Compound & Symmetry & Case & Functional & Remark & Result & measured \\
\hline
Sc3Mn2IrSnGe2 & #38 & +3% uniaxial strain along [010] & MACE-MPA-0 (machine-learned potential) & - & E_strained − E_unstrained 3.935 meV/atom; uniaxial stress (tension positive) 2.385 GPa & - \\
Sr2Cu3O5 & Cmmm & -1.6% uniaxial strain along [100] & HSE & - & calculated band gap 0.00 eV & - \\
CrCo2Ni9 & #123 & - & HSE & - & net spin moment 1.20 μB/atom & - \\
ordered BaIn0.5Al0.5 & #160 & - & PET-OMat-S (machine-learned potential) & without LO-TO splitting & highest Γ-point phonon frequency 263 cm^-1 & - \\
Zr3Ga4 & #71 & -1% biaxial strain in the (001) plane & r²SCAN & - & longest center-to-vertex distance in the Zr coordination polyhedron 3.235 Å; lattice strain Δd/d0 of the (001) planes 0.477 % & - \\
Ag2AlGaSe4 & I-4 & - & r²SCAN0 & - & calculated smallest valence-to-conduction band gap at the same k-point 2.780 eV; median of the optical transition energies 7.142 eV & - \\
Mg2Cu & #164 & - & GGA-PBEsol & - & electronic DOS in a window of about ±0.2 eV centered on the Fermi energy 0.361 states/eV per atom & - \\
InAl2B5N8 & #156 & on the lattice of GaAl2B5N8 & rVV10 & - & electronic DOS in a window of about ±0.4 eV centered on the Fermi energy 0.219 states/eV per atom & - \\
Na2O & #166 & - & SevenNet-0 (machine-learned potential) & - & C44 3.03 GPa; polycrystalline Poisson's ratio ν (Hill average) 0.277 & - \\
Zr3NbFe2 & #123 & - & RPA@r²SCAN & - & heat of formation -0.06 eV per atom & - \\
Rb3AlF6 & #87 & - & M06-SX & - & calculated band gap 8.87 eV & - \\
ordered GeSe0.5Te0.5 & - & two-dimensional crystal, +3% uniaxial strain along a shortest lattice vector, other dimensions held & MS0 & - & conduction-band effective mass 0.11 mₑ & - \\
Cd2SnPbAs2Sb2 & P1 & - & GGA-PBEsol & - & V/N 31.5 Å³ per atom & - \\
ScO2 & C2/m & -2.4% biaxial strain in the (001) plane & r²SCAN+D3(BJ) & doubtful & hole effective mass (harmonic mean over directions) 2.297 mₑ & - \\
SnHg5S3TeSe2 & #8 & - & HLE17 & - & electronic DOS in a window of about ±0.4 eV centered on the Fermi energy 0.194 states/eV per atom & - \\
Mn3Si2 & #166 & - & GGA-PBEsol & - & density 6.003 g cm⁻³; mean NN distance 2.393 Å; lattice parameter a 4.899 Å; lattice constant c 17.64 Å; average distance from the Mn site to its 11 nearest neighbors 2.443 Å & - \\
purple plague (AuAl2) & Fm-3m & -2% biaxial strain in the (111) plane & HSE & - & calculated band gap 0.00 eV & unstrained AuAl2 (Fm-3m): band gap 0 eV (a metal, no gap) \\
BaSBr & C2/m & - & GLLB-SC & - & conduction-band effective mass 0.92 mₑ & - \\
CaMnWO6 & P312 & - & BEEF-vdW & - & calculated band gap 1.91 eV & - \\
Fe3Zn2Sn & P-3m1 & - & GGA-PBEsol & - & net spin moment 0.93 μB/atom & - \\
Be8CoIrAl2 & #115 & at 1.5 GPa & sX-LDA & doubtful: the run may have ended in a false, metastable or unconverged electronic or spin state & calculated band gap 0.00 eV & - \\
B6As5Sb & Cm & - & GFN1-xTB (tight binding) & - & V/N 13.6 Å³ per atom & - \\
Ca2Cu & Pnma & - & r²SCAN & - & heat of formation -0.02 eV per atom & - \\
CoAl4Cu3 & P3m1 & - & PET-OMat-S (machine-learned potential) & - & V/N 13.4 Å³ per atom & - \\